DFT results

Formula; Symmetry; Case; Theory; Remark; Result
aqueous cleavage of the Ge-N bond of Ge(OH)3-NHGeH3 (a cluster model of germanium oxynitride) by F⁻; -; 3 additional explicit water molecules, 1 M etchant, associative mechanism; ωB97M-V/SMD//B3LYP-D4; this method missed its lab check; "free energy of activation ΔG_act (25 °C, max. rise from reactants or any prior minimum) 48.6 kJ/mol; log10 k (Eyring, per bond, k in s⁻¹, 25 °C, 1 M etchant) 4.3; dilute-limit log k at 25 °C (k = second-order Eyring rate constant per bond in M⁻¹ s⁻¹) 4.3"
tungsten; Im3̄m; randomly distributed H interstitials, N_defects/N_sites = 12.0/100; r2SCAN on PBEsol geometries; -; "approximate percentage of the projected density of states at E_F on W atoms 100 %; approximate percentage of the projected density of states at E_F on H atoms 0.0 %"
OH-covered monoclinic HfO₂(1̄11) (2.3 terminal OH nm⁻², 2.3 bridging OH nm⁻², 2.3 H₂O nm⁻²); -; band of the O-H stretch of hydrogen-bonded OH2 bonded to Hf (3 modes per cell), 1.3 nm² supercell; r2SCAN+rVV10; -; "mean internuclear distance r of the bonds taking part in the stretch 1.012 Å; interatomic force constant along the bond axis, from the Cartesian Hessian 29.6 eV/Å²; d_HB(H···O) 1.64 Å"
process e⁻ + CoF(OH) → CoF + OH⁻ (dissociative attachment, gas phase); -; -; PBE0-D3(BJ)//ωB97X-D3(BJ); "not checked against measurements; a ground state's spin is unsure"; thermochemical threshold at 0 K 2.62 eV
the gas-phase dissociation 1-C4H8 → CH3CH2CHCH + H; -; parent molecule: 1-butene; B2GP-PLYP-D3(BJ)//ωB97X-D3(BJ); not checked against measurements; bond dissociation energy (BDE) at 0 K 4.66 eV
gas-phase reaction Zr(NMe2)4(PMe3) → Zr(NMe2)4 + PMe3; -; -; PBE0-D3(BJ); not checked against measurements; "bond dissociation enthalpy at 298 K 54.0 kJ/mol; reaction entropy change at 298 K, 1 bar 177 J/(mol K)"
octafluorocyclobutane adsorbed on bare rutile TiO2(110); -; adsorbed without dissociation, 0.87/nm²; HSE06-D3//r2SCAN+rVV10; "not checked against measurements; depends on the slab's thickness"; E_ad (negative values indicate attraction to the surface) -0.53 eV
copper; Fm3̄m; shear plane (001), shear direction [110], remaining stresses zero; DFT (PBEsol); "not checked against measurements; in r2SCAN an instability sets in before the peak"; critical engineering shear strain at the stress peak 21 %
amorphous In-Ga-Zn oxide (In:Ga:Zn = 2:1:1); -; "O atom (neighbours Ga at 1.84 Å (which has 4 O), Zn at 2.01 Å (4 O), In at 2.10 Å (5 O); 2.46 Å from the defect) at an O vacancy (charge +2; the missing O was bonded to 2 In and 1 Zn; nearest metals In at 2.2 Å, Zn at 2.4 Å, In at 2.4 Å, In at 3.1 Å and Zn at 3.2 Å), 1 eV broadening, energy scale calibrated to ZnO's measured peak"; LAK with a full core hole on r2SCAN geometries; "not checked against measurements; a learned potential made the glass"; "O K-edge XAS peak cross-section (1st of 3 peaks) 1.06 Mb; σ_peak (O K-edge, 2nd of 3 peaks) 0.48 Mb; photoabsorption cross-section σ at the 3rd of 3 O K-edge peaks 0.40 Mb"
CuAu-ordered GaAlAs₂; -; Mg on the Al site (Mg_Al), ordered alloy, at the chemical-potential limit that minimizes the defect formation energy, μ_Mg = -1.28 eV and μ_Al = -1.19 eV referenced to the elements; r2SCAN with HSE06 band edges + a hydrogenic model with r2SCAN's band mass; not checked against measurements; formation energy (charge 0, Fermi level at VBM) 1.27 eV
gas-phase dissociative electron attachment e⁻ + ScEtCl2 → ScCl2⁻ + C2H5; -; -; B2GP-PLYP-D3(BJ)//ωB97X-D3(BJ); not checked against measurements; thermochemical threshold at 0 K 1.38 eV
monoclinic Hf₀.₅Zr₀.₅O₂, space group P21/c, with Ce substituted on 6.25% of the cation sublattice; -; coherent with the (001) plane of the polar phase at -3% biaxial strain, in its own most stable orientation, one SQS supercell (Hf₁₅Zr₁₅Ce₂O₆₄); r2SCAN+rVV10; -; "CN_eff(Ce) 6.5; mean Ce bond length 2.220 Å; CN_eff(Hf) 6.6; mean Hf bond length 2.103 Å; CN_eff(Zr) 6.6; mean Zr bond length 2.116 Å"
wurtzite CoO(0001) with 5.7 bridging OH per nm² (a model of cobalt's native oxide); -; bis(cyclopentadienyl)ruthenium adsorbed, 1.40 nm² cell, gas at 10 Pa; transition-state theory on r2SCAN+rVV10; not checked against measurements; log10 of the fractional coverage of physisorbed or chemisorbed intact molecules in equilibrium with the gas at 250 °C, not counting reactions -5.7
Y/Mo co-substituted Pca2₁ ZrO₂ (Y on 12.5% of cation sites, Mo on 6.25% of cation sites); -; stress-free, one Zr₂₆Y₄Mo₂O₆₄ SQS, most favourable unconstrained ferroelectric reversal path identified in a cell of 32 f.u.; HSE06 on r2SCAN+rVV10 geometries; "not checked against measurements; the path passes a structure below both polar states; its saddle is one of uniform reversal"; switching barrier E_b 4.3 meV per formula unit
non-crystalline InGaZnO₄; -; "In atom (bonded to 6 O; 3.77 Å from the defect) at an O vacancy holding one H (charge +1; as H on metal; the missing O was bonded to 3 In and 1 Zn; nearest metals Zn at 1.8 Å, In at 2.2 Å, In at 2.3 Å, In at 2.5 Å and Zn at 3.0 Å)"; HSE06 on r2SCAN geometries; "such values missed their lab check, which had only other elements; a learned potential made the glass"; ¹¹⁵In quadrupole coupling C_Q (eQV_zz/h) -295 MHz
cerium-doped ZrO₂ in the polar Pca2_1 phase, Ce on 6.25% of cation sites; -; coherent with the (111) plane of the polar phase at -2% biaxial strain, in its own most stable orientation, one SQS supercell (Zr₃₀Ce₂O₆₄); r2SCAN+rVV10; -; "CN_eff(Ce) 6.8; mean Ce bond length 2.255 Å; CN_eff(Zr) 6.8; mean Zr bond length 2.135 Å; CN_eff(O) 3.4; mean O bond length 2.139 Å"
BHN(CH₃)₂(a) → N(CH₃)₂(a) + BH(a) on the molybdenum (110) surface; -; -; rev-vdW-DF2; not checked against measurements; Δ_rE for separately adsorbed species 0.45 eV
TiN(100) (clean surface); -; "N atom (bonded to 2 C and Ta; N-C 1.44 to 1.46 Å, N-Ta 2.05 Å) of intact adsorbed Ta(NMe2)5, at a coverage of 0.86/nm²"; r2SCAN+rVV10; -; height z (z = 0 at the top heavy atom of the adsorbate-free surface) 3.3 Å
SiCl₃(ads) on NbSi₂(101̄2) with Si termination; -; -; rev-vdW-DF2; -; "nearest surface Nb distance from adsorbate Si 2.60 Å; nearest surface Nb distance from adsorbate Cl 2.86 Å; maximum Cl–Si bond distance in the adsorbate 2.23 Å"
Al(111)/w-Al₀.₆₇Sc₀.₃₃N(0001)/Al(111) capacitor in short circuit; -; 8 cation planes thick, ordered alloy with zigzag chains of the rarer cation, fcc Al strained to fit the film, abrupt single-domain model, with 1/3 O added for each outermost cation at its top interface, polarized toward the top interface; PBEsol on r2SCAN+rVV10 geometries; "not checked against measurements; an electrode reconstructed; an electrode reconstructed in the reference capacitor"; top-contact Schottky barrier for electrons minus that of the stoichiometric contact -0.31 eV
bond-breaking step RuO₄* → RuO₃* + oxygen adatom on ruthenium (0001) with a preadsorbed CO density of 5.9 nm⁻²; -; 1.02 nm² surface supercell; r2SCAN+rVV10//rev-vdW-DF2; the same calculation in rev-vdW-DF2 missed its lab check on clean surfaces' barriers; saddle-point energy with respect to the gaseous reactant -4.75 eV
calcium monosilicide; Cmcm; stoichiometric compound; PBEsol + transition-state theory with r2SCAN vibrations; "the same calculation in r2SCAN missed its lab check on diffusion in compounds; a lower path may exist"; "E_a of Si net-transport diffusivity (not tracer) at 300 °C, ∥ c 2.14 eV; log10 D_Si (cm²/s) at 100 °C, ∥ c, net transport, not tracer -30.4; log10 D_Si (cm²/s) at 300 °C, ∥ c, net transport, not tracer -20.4; log10 D_Si (cm²/s) at 400 °C, ∥ c, net transport, not tracer -17.6"
zincblende gallium(III) arsenide; F4̄3m; N–vacancy complex (N_As–V_Ga), charge -2, spin 1/2, about C1 symmetry, nucleus: As with 4 Ga at 2.45 to 2.50 Å, 7.71 Å from the atom with the most spin; r2SCAN on HSE06 geometries; "the isotropic part lacks core polarization; in a test radical the isotropic part was over 25% off the all-electron value"; "Fermi contact hyperfine constant of ⁷⁵As 24.3 MHz; ⁷⁵As dipolar hyperfine coupling A_dip (A∥ = A_iso + 2A_dip) 14.4 MHz"
(0001) surface of β-Si₃N₄ covered with NH₂ (6.0 nm⁻²) and NH (6.0 nm⁻²); -; "reaction N-SiH3* + NH2 → N-SiH2* + NH3 (hydrogen abstraction by a radical; following N-H* + SiH3(NiPr2) → N-SiH3* + HNiPr2; the grafted Si is bonded to one NH of the surface), 1.50 nm² surface cell"; transition-state theory on HSE06-D3(BJ)//r2SCAN+rVV10; not checked against measurements; "log_10 r for barrier crossing from the gas phase (r in s⁻¹ per unoccupied site, p = 1 Torr, T = 100 °C) 3.8; log_10 r for barrier crossing from the gas phase (r in s⁻¹ per unoccupied site, p = 1 Torr, T = 200 °C) 3.7; log_10 r for barrier crossing from the gas phase (r in s⁻¹ per unoccupied site, p = 1 Torr, T = 300 °C) 3.7; log_10 r for barrier crossing from the gas phase (r in s⁻¹ per unoccupied site, p = 1 Torr, T = 400 °C) 3.6"
HZO; Pc; F–Si complex (F_O–Si_Hf), polar orthorhombic phase, Hf and Zr in alternate (001) planes, charge -1, on the O site with 2 Hf at 2.13 to 2.25 Å and 2 Zr at 2.13 to 2.26 Å, atom: F with 1 Hf at 2.10 Å, 2 Zr at 2.17 to 2.35 Å and 3 O at 2.43 to 2.51 Å, part of the defect; PBEsol ΔSCF on r2SCAN geometries; such values missed their lab check, which had only other elements; ΔE_B(F 1s) relative to F_O (q = +1) -0.74 eV
gaseous Rh(OAc)2; -; name: bis(acetato)rhodium; B2GP-PLYP-D3(BJ)//ωB97X-D3(BJ); not checked against measurements; "vertical ionization potential 8.76 eV; E(neutral) − E(anion) with both at the neutral equilibrium geometry 1.66 eV; EA (adiabatic) 1.74 eV; anion vertical detachment energy 1.92 eV"
a shorted capacitor of tetragonal (P4mm) KNbO3 (001) between Au(001) electrodes; -; 17 cation planes thick, ending in KO, fcc Au strained to fit the film, abrupt single-domain model, planes counted from the interface that the polarization points away from; r2SCAN+rVV10; not checked against measurements; "local density of states at the Fermi energy in cation plane 13 1.2e-06 per eV per cation; local density of states at the Fermi energy in cation plane 14 0.0012 per eV per cation; local density of states at the Fermi energy in cation plane 15 2.4e-05 per eV per cation; local density of states at the Fermi energy in cation plane 16 0.012 per eV per cation; local density of states at the Fermi energy in cation plane 17 0.0072 per eV per cation"
reaction cyclo[CCHCHCHCH]* → cyclo[CCCHCHCH]* + H* on Si-terminated TaSi₂(101̄2); -; -; rev-vdW-DF2; -; "carbon-hydrogen distance in the activated complex (bond being broken) 1.48 Å; rigid-slab imaginary frequency at the first-order saddle point, given as a positive number 972 cm^-1; q_ads(TS), net Bader charge -1.59 e; ZPE correction to E_a,fwd -0.17 eV"
aluminum; Fm3̄m; self-supporting film (orientation (111), thickness 0.69 nm), thickness: 3 atomic layers, top-side adsorbate: ordered N at 7.3 atoms/nm², temperature: 300 K, transport direction: [101̄]; PBEsol on rescaled r2SCAN geometries; not checked against measurements; "ballistic conductance per unit width at E − E_F = -0.2 eV 7.58 G₀/nm; ballistic conductance per unit width at E − E_F = -0.1 eV 7.65 G₀/nm; ballistic conductance per unit width at E − E_F = +0.1 eV 6.93 G₀/nm; ballistic conductance per unit width at E − E_F = +0.2 eV 7.36 G₀/nm"
ruthenium aluminide; Pm3̄m; self-supporting film (orientation (100), thickness 3.13 nm), 21 atomic layers, Al-terminated on both sides, T = 300 K, transport along [011]; RPBE on rescaled r2SCAN geometries; not checked against measurements; "Sharvin conductance per unit width 45.3 G₀/nm; ballistic conductance normalised to cross-sectional area 1.11 ×10¹⁵ S/m²; ballistic conductance per unit area relative to bulk 0.833; conductivity relative to bulk at the same constant relaxation time 0.833"
Mo on Al's site in a stack of amorphous Al2O3 between Mo(110) electrodes; -; interface 1, 2.3 Å from the electrode's outer plane, site bound to 4 O, 8.9×10¹³ /cm²; r2SCAN meta-GGA; "one site in one model; the defect moves or rebonds away from this site; includes another atom's leaving its site"; "number of electrons transferred from the defect to the electrode (Bader) 0.10; closest-neighbor bond length of the Mo atom, to O 1.86 Å; Bader charge on Mo 1.57 e"
amorphous SiO₂ with a methylated surface, used as a model of SiOCH, having 2.8 Si-CH₃ and 1.4 OH per square nanometer; -; CF3COOH adsorbed, 1.45 nm² surface unit cell; HSE06-D3(BJ)//r2SCAN+rVV10; "not checked against measurements; one patch of a glass that a learned potential made; the slab may have a lower form"; adsorption energy of the intact molecule, negative when bound -0.80 eV